When the etch step *Ga + *AsH2 + HCl(g) → *Ga-Cl + AsH3(g) (HCl turning AsH2 into AsH3; once the site has reacted with 1 HCl) on GaAs(110), with one OH on each top Ga and one H on each top As (1.35 nm² cell) is calculated with r2SCAN+rVV10 (remark: the saddle covers only a later part of the step; the surface is metastable, as it has a lower form), the ZPVE correction to the saddle-point energy relative to isolated reactants is 0.06 eV.
When the reaction O-Sn(NMe2)3* + OH → O-Sn(NMe2)2(OH)* + NMe2 (ligand's substitution by a radical; following O-H* + Sn(NMe2)4 → O-Sn(NMe2)3* + HNMe2; the grafted Sn is bonded to one O of the surface) on α-cristobalite SiO2(101) with 4.9 single silanols per nm² (1.63 nm² cell) is calculated with r2SCAN+rVV10 (remark: the saddle may be that of another motion), the ΔE_ZPE of the TS with respect to the separated reactants is 0.08 eV.
We ran r2SCAN+rVV10 on the reaction Si-O + NH3 → Si-NH2 + H-O of one molecule with one Si-O bond in amorphous phase of Si2N2O (at one 1.67 Å bond selected for a low product energy, attacked Si coordinated by 2 O and 2 N, leaving O by 2 Si, Si–O–Si angle 89°) (remark: a learned potential made the glass; a higher saddle may lie on the way) and found that its ZPE(TS) − ZPE(free gas) − ZPE(empty glass) is 0.02 eV.
When the reaction B-N + NH3 → B-NH2 + H-N of one molecule with one B-N bond in sp²-bonded amorphous BN (single reaction site picked for a low TS: breaking bond 1.48 Å, first shell of attacked B 3 N, first shell of leaving N 3 B, angles to the bond at leaving atom 102° and 143°) is calculated with r2SCAN+rVV10 (remark: the glass is a bond-switching model; the highest of 2 saddles; rough, as the saddle's unstable mode wasn't resolved), the ZPE(TS) − ZPE(free gas) − ZPE(empty glass) is 0.12 eV.
When the reaction Si-H + H2 → Si-H + H2 of one molecule with one Si-H bond in a-SiC:H with 42 at.% H (modeled as Si40C44H60) (one typical 1.5 Å Si–H bond, bonded neighbours: 1 H and 3 C for the target Si, 1 Si for the outgoing H) is calculated with r2SCAN+rVV10 (remark: the glass is a bond-switching model; other bonds change too), the ZPE(TS) − ZPE(free gas) − ZPE(empty glass) is 0.08 eV.
We ran r2SCAN+rVV10 on the reaction Si-O + H2O → Si-OH + H-O of one molecule with one Si-O bond in amorphous phase of Al2SiO5 (one representative site, d(Si–O) = 1.6 Å, ∠Si–O–Si = 137°, attacked Si bound to 4 O, leaving O to 2 Si) (remark: a learned potential made the glass; other bonds change too; rough, as the saddle's unstable mode wasn't resolved; the attacked bond doesn't fully break; a higher saddle may lie on the way) and found that its ZPE(TS) − ZPE(free gas) − ZPE(empty glass) is 0.12 eV.
When the reaction Si-N + H2O → Si-OH + H-N of one molecule with one Si-N bond in hydrogenated amorphous silicon carbon nitride (SiCN:H) with 39 at.% H (model composition Si36N22C28H54) (one 1.77 Å Si–N linkage selected for low TS energy, attack at the Si center bearing 2 N and 2 C, leaving N carrying 1 H and 2 Si at 116° and 118° to the linkage) is calculated with r2SCAN+rVV10 (remark: the glass is a bond-switching model; leaves out any barrier to the bond's final parting), the ZPE(TS) − ZPE(free gas) − ZPE(empty glass) is 0.01 eV.
We ran r2SCAN+rVV10 on the reaction Al-O + NH3 → Al-NH2 + H-O of one molecule with one Al-O bond in amorphous phase of Zr2Al2O7 (for cleavage of an individual 1.83 Å Al–O bond chosen for a low-lying transition state, target Al bearing 5 O, departing O shared by 2 Al and 1 Zr at 111° and 127° to that bond) (remark: a learned potential made the glass; other bonds change too; the attacked bond doesn't fully break) and found that its ZPE(TS) − ZPE(free gas) − ZPE(empty glass) is 0.01 eV and its change in zero-point energy on reaction (from the free molecule and the empty glass) is 0.13 eV.
When the reaction Si-N + H2 → Si-H + H-N of one molecule with one Si-N bond in SiN:H (Si-rich, amorphous, H content 13 at.%, model Si52N56H16) (one typical bond, r = 1.75 Å, θ(Si–N–Si) = 125°/127° to it, nearest neighbors of attacked Si: 4 N, of leaving N: 3 Si) is calculated with r2SCAN+rVV10 (remark: the glass is a bond-switching model; other bonds change too; the highest of 2 saddles; a higher saddle may lie on the way), the ZPE(TS) − ZPE(free gas) − ZPE(empty glass) is 0.11 eV.
When the reaction P=O + NH3 → P(NH2)-OH of one molecule with one P=O bond in PSG with a 1:8 P:Si atomic ratio (modeled as Si32P4O74) (at one 1.45 Å bond picked for a low transition state and for a low product, with the attacked P bonded to 4 O, and the double bond's O to 1 P) is calculated with r2SCAN+rVV10 (remark: the glass is a bond-switching model), the ZPE(TS) − ZPE(free gas) − ZPE(empty glass) is 0.01 eV and the change in zero-point energy on reaction (from the free molecule and the empty glass) is 0.12 eV.
We ran r2SCAN+rVV10 on the reaction O-H* + TiCl4 → O-TiCl3* + HCl (first ligand exchange) on hydroxylated anatase TiO2(001), with 4.7 terminal OH per nm² (1.28 nm² cell) (remark: other bonds change too) and found that its ΔE_ZPE of the TS with respect to the separated reactants is -0.07 eV and its change in the reaction energy on including ZPE, for separated reactants going to separated products is -0.11 eV.
We ran r2SCAN+rVV10 on the reaction Hf-O + HF → Hf-F + H-O of one molecule with one Hf-O bond in amorphous phase of Hf2Si2O5N2 (at one 1.89 Å bond picked as typical, with the attacked Hf bonded to 3 O and 2 N, and the leaving O to 1 Si and 1 Hf at an angle of 157° to the bond) (remark: a learned potential made the glass; the attacked bond doesn't fully break) and found that its ZPE(TS) − ZPE(free gas) − ZPE(empty glass) is 0.08 eV and its change in zero-point energy on reaction (from the free molecule and the empty glass) is 0.10 eV.
We ran r2SCAN+rVV10 on the reaction Si-H + H2S → Si-SH + H2 of one molecule with one Si-H bond in amorphous SiN:H containing 20 at.% hydrogen (modeled as Si44N62H26) (cleavage of one 1.47 Å bond chosen for a low-lying transition state, between an attacked Si bonded to 1 H and 3 N and a leaving H bonded to 1 Si) (remark: the glass is a bond-switching model; other bonds change too) and found that its ZPE(TS) − ZPE(free gas) − ZPE(empty glass) is -0.01 eV.
When the reaction Si-O + HBr → Si-Br + H-O of one molecule with one Si-O bond in organosilicate glass (SiCOH) with two methyl groups to three Si (modelled as Si27C18O45H54) (at one 1.63 Å bond picked for a low transition state, with the attacked Si bonded to 3 O and 1 C, and the leaving O to 2 Si at an angle of 140° to the bond) is calculated with r2SCAN+rVV10 (remark: the glass is a bond-switching model; rough, as the saddle's unstable mode wasn't resolved), the ZPE(TS) − ZPE(free gas) − ZPE(empty glass) is 0.13 eV.
We ran r2SCAN+rVV10 on the reaction B-N + H2O → B-OH + H-N of one molecule with one B-N bond in amorphous SiBCN (hydrogen content 8 at.%, cell composition Si28B24N54C8H10) (single 1.45 Å bond chosen for low ETS, 3 N around the attacked B, 1 H and 2 B around the leaving N, whose other bonds make 104° and 118° with this one) (remark: the glass is a bond-switching model; this glass's gap and easiest reactions may be those of defects; the attacked bond doesn't fully break) and found that its ZPE(TS) − ZPE(free gas) − ZPE(empty glass) is 0.01 eV and its change in zero-point energy on reaction (from the free molecule and the empty glass) is 0.16 eV.
When the reaction Si-O + HBr → Si-Br + H-O of one molecule with one Si-O bond in organosilicate glass (SiCOH) with one methyl group to each Si (modelled as Si22C22O33H66) (at one 1.65 Å bond picked for a low product, with the attacked Si bonded to 3 O and 1 C, and the leaving O to 2 Si at an angle of 128° to the bond) is calculated with r2SCAN+rVV10 (remark: the glass is a bond-switching model; rough, as the saddle's unstable mode wasn't resolved), the ZPE(TS) − ZPE(free gas) − ZPE(empty glass) is 0.12 eV.